At the ωB97M-V//ωB97X-D3(BJ) level, gaseous HBr (name: hydrogen bromide) shows a change in the cation's energy on relaxing from the neutral's geometry of -0.01 eV.
According to HSE06, Cu incorporated on the Ga sublattice in beta-gallium(III) oxide (charge 0, spin 1, on the Ga site with 6 O at a mean 2.00 Å, about Cs symmetry, nucleus: O with 2 Ga at 1.83 Å and 1 Cu at 1.94 Å, 1.94 Å from the atom with the most spin) has a net p spin on the atom (in its PAW sphere) of 0.090 electrons.
At the LC-ωPBE-D3(BJ)/SMD//B3LYP-D4 level, the aqueous cleavage of the Si-O bond of SiF3-OSO2OH (a cluster model of SiO2 in sulfuric acid) by HF (3 added explicit waters, c(etchant) = 1 mol/L, along the associative path) (remark: this method missed its lab check; the change with temperature is unreliable) shows a log10 of the Eyring rate per bond in s⁻¹ (80 °C, 1 mol/L of etchant) of 9.6.
According to rev-vdW-DF2, an ordered monolayer of the carboxylic acid C19H38O2 (R-COOH → RCOO* + ½ H2, R = octadecyl) on clean Cu(111) (coverage 4.55 molecules nm⁻², 1 per surface cell) (remark: not checked against measurements) has a reaction energy per molecule (from the uncoated surface and the gas, negative if favourable) of -2.06 eV, a reaction energy per area (from the uncoated surface and the gas, negative if favourable) of -9.4 eV/nm² and a work function of the uncoated surface of 5.07 eV.
According to r²SCAN+rVV10, the reaction Ru(tmm)(CO)3 → RuC7H6O3* (in which the surface's Si-N bond parts; Ru(tmm)(CO)3 = tricarbonyl(trimethylenemethane)ruthenium) on amorphous Si<sub>2</sub>N<sub>2</sub>O functionalized with NH<sub>2</sub> at 1.7/nm², OH at 3.4/nm² and NH at 3.4/nm² (lateral cell area: 1.18 nm²) (remark: one patch of a glass that a learned potential made; the slab has a lower form) has a Bader charge of the reacting Si atom at the transition state of 3.20 e, a Bader charge of the reacting N atom at the transition state of -1.70 e, a Bader charge of the reacting C atom at the transition state of 0.91 e and a Bader charge of the reacting O atom at the transition state of -1.35 e.
According to PBEsol, polar orthorhombic Hf<sub>0.5</sub>Zr<sub>0.5</sub>O<sub>2</sub> whose cation sites are 6.25% Al and 6.25% Sc, with 3.12% of the O sites vacant to compensate (at zero stress, single quasirandom Hf<sub>14</sub>Zr<sub>14</sub>Al<sub>2</sub>Sc<sub>2</sub>O<sub>62</sub> supercell without domain walls, tensor axes: 1 long axis, 3 along P (P = 0 in fluorite)) (remark: not checked against measurements; a more distorted form of the stress-free polar phase is lower) has an elastic constant C44 of 61 GPa, an elastic constant C55 of 48 GPa and an elastic constant C66 of 96 GPa.
At the scalar-relativistic r²SCAN level, an isolated system of one neutral vanadium atom and one neutral xenon atom (head-on impact, CM-frame energies, lowest electronic state obtained) (remark: not checked against measurements) shows a distance of closest approach (at 300 eV) of 0.876 Å, a distance of closest approach (at 1000 eV) of 0.617 Å and a distance of closest approach (at 3000 eV) of 0.4354 Å.
According to transition-state theory on rev-vdW-DF2//r²SCAN+rVV10, the reaction O-H* + SiMe2(nOct)(NMe2) → O-SiMe2(nOct)* + HNMe2 (SiMe2(nOct)(NMe2) = (dimethylamino)dimethyl(octyl)silane) on amorphous Al<sub>2</sub>O<sub>3</sub> surface bearing 7.2 OH groups per nm² (A = 2.22 nm², P = 10 Pa) (remark: this method missed its lab check on sticking probabilities; a lower path may exist; one patch of a glass that a learned potential made; the slab has a lower form) has a log10 of the reverse rate constant in s⁻¹ (250 °C) of -0.3 and a log10 of the reaction probability per collision (250 °C) of -6.9.
At the r²SCAN+rVV10 level, the reaction O-Mg(C5H5)* + NH3 → O-Mg(NH2)* + CpH (co-reactant's ligand exchange; following O-H* + MgCp2 → O-Mg(C5H5)* + CpH; the grafted Mg is bonded to one O and one OH of the surface) on SiO<sub>2</sub>(101) surface (α-cristobalite) bearing 4.9 OH/nm² as single silanols (1.63 nm² slab cell) (remark: other bonds change too) shows a zero-point correction to the reaction energy (from the separated reactants to the separated products) of 0.12 eV.
According to HSE06-D3(BJ)//r²SCAN+rVV10, the reaction Cl* + H* → HCl(g) (recombinative desorption) at neighbouring atoms of two dimers in one row (Ge-Cl and Ge-H) on (2×1)-reconstructed Ge(001) with one substitutional As opposite the first atom in the same dimer and H coverage outside the active site (hydrogen-free arsenic atom, 2.56 nm² lateral cell) (remark: r2SCAN+rVV10 missed its lab check on barriers; no saddle was found) has an activation barrier of 2.28 eV.
According to r²SCAN+rVV10, GaMe3 adsorbed on fluorinated monoclinic HfO2(001), with 7.6 bridging F per nm² (molecular adsorption, coverage 0.95 nm⁻²) (remark: one of several forms of this termination; the surface is metastable, as it has a lower form) has a deformation energy of the surface of 0.47 eV, a deformation energy of the adsorbate of 0.80 eV, an interaction energy of the deformed adsorbate and surface of -2.41 eV and a nonlocal dispersion term of the adsorption energy of -0.43 eV.
At the transition-state theory on CCSD(T)//PBE0-D3(BJ) level, the gas-phase reaction SiH3(OCH2CF3) → SiH2 + CF3CH2OH (remark: not checked against measurements) shows a log10 of the high-pressure rate constant in s⁻¹ (200 °C) of -22.8, a log10 of the high-pressure rate constant in s⁻¹ (300 °C) of -16.4 and a log10 of the high-pressure rate constant in s⁻¹ (400 °C) of -11.9.
According to HSE06, V_O defect in amorphous In-Ga-Zn oxide, In/Ga/Zn = 2/1/2 (O site with 2 In + 2 Zn neighbours, averaged over 3 sites) (remark: a learned potential made the glass; not checked against measurements; the RPA puts such levels lower in energy; leaves out sites that trap nothing; some of its traps are shallow in r2SCAN, and may ionise in a larger cell) has a transition level below conduction band (+2/0) of -0.73 eV, a transition level below conduction band (+2/0, after any downhill hop at each charge) of -0.73 eV and a transition level below conduction band (+2/0, with both charges kept at one site) of -0.20 eV.
At the HSE06 level, interstitial Mg in monoclinic tungsten(VI) oxide (space group P2<sub>1</sub>/c) (remark: a lower state may be missing; a further charge may be stable; this method missed its lab check) shows a highest stable charge of 2 e and a lowest stable charge of 0.00 e.
At the DD-r²SCAN level, Ge incorporated on the Hf sublattice in monoclinic ordered Hf<sub>0.5</sub>Zr<sub>0.5</sub>O<sub>2</sub> (space group Pc) (ordered alloy, ground-state structure in each charge state) (remark: not checked against measurements) shows a relaxation volume (charge 0) of -1.4 Å³, a slope of the formation energy with tensile biaxial strain in the (001) plane (charge 0) of 2 meV/% and a slope of the formation energy with tensile strain under uniaxial stress along [100] (charge 0) of -52 meV/%.
According to HSE06 on r²SCAN geometries, an H atom (of a hydroxyl; nearest O at 1.001 and 1.63 Å; its O has Ga at 1.84 Å (which has 4 O), Zn at 2.00 Å (5 O)) at interstitial H (charge -1; as a hydroxyl; nearest metals Ga at 2.2 Å, In at 2.5 Å, Zn at 2.6 Å, Ga at 2.7 Å and Ga at 2.8 Å) in amorphous InGaZnO4 (cooled at 3 K/ps) (remark: such values missed their lab check, which had only other elements; a learned potential made the glass; it may ionize in a larger cell; metals trap two of the electrons, and in HSE06 such forms are almost never as stable as charge +1; includes a lasting rearrangement of the glass) has a quadrupole coupling C_Q of ²H of 0.186 MHz and a field-gradient asymmetry η of 0.15.